Simulation summary

Compound & Symmetry & Method & Formation energy [eV/atom] \\
\hline
ordered PdSi1.5Ge0.5 & Pn-3m & r2SCAN meta-GGA & -0.12 \\